First-principles data

At the a mean-field microkinetic model on RPBE//rev-vdW-DF2 (worse than guessing on published processes) level, Ir deposition on Ir(111) by thermal ALD with sequential exposures to the amidinate Ir(Me-amd)(CO)2 and to N2H4 (doses: 10 Pa for 2 s then 100 Pa for 10 s, with 5 s purges, Me-amd: N,N'-dimethylacetamidinate) (remark: this model missed its lab check; the model has no sink for the precursor's carbon, so any that stays limits growth; no sign that the precursor is stable; near this end, growth that counts as self-limited may still rise with the dose) shows an upper temperature limit of the ALD window (scanned from 50 to 400 °C) of 400 °C.
At the a mean-field microkinetic model on r2SCAN+rVV10//rev-vdW-DF2 (worse than guessing on published processes) level, thermal ALD of Ru on Ru(0001) from Ru(dmbd)(CO)3, then HI, then H2 (doses: 10 Pa for 2 s then 100 Pa for 10 s then 100 Pa for 10 s, with 5 s purges, dmbd: 2,3-dimethylbutadiene) (remark: this model missed its lab check; the model has no sink for the precursor's carbon, so any that stays limits growth; no sign that the precursor is stable) shows an upper temperature limit of the ALD window (scanned from 50 to 400 °C) of 400 °C.
At the a mean-field microkinetic model on rev-vdW-DF2 (worse than guessing on published processes) level, thermal ALD of Rh on Rh(211) from Rh(CH2CHCH2)(CO)2, then HCOOH (doses: 10 Pa for 2 s then 100 Pa for 10 s, with 5 s purges) (remark: this model missed its lab check; every site acts as a step edge in the model; the precursor already loosens a ligand as it lands; the model has no sink for the precursor's carbon, so any that stays limits growth; no sign that the precursor is stable; rests on which adsorbates are assumed to crowd each other; the precursor may go on decomposing, so the real window may end far lower; the film may be impure) shows an upper temperature limit of the ALD window (scanned from 50 to 400 °C) of 400 °C.
According to a mean-field microkinetic model on optB88-vdW//rev-vdW-DF2 (worse than guessing on published processes), thermal atomic layer deposition of molybdenum on the Mo(110) surface using CpMo(CO)2NO followed by O2 and then H2 (doses: 10 Pa for 2 s then 100 Pa for 10 s then 100 Pa for 10 s, with 5 s purges) (remark: this model missed its lab check; the model has no sink for the precursor's carbon, so any that stays limits growth; no sign that the precursor is stable; saturation is unsure, as dense layers rebuild the surface) has an upper temperature limit of the ALD window (scanned from 50 to 400 °C) of 400 °C.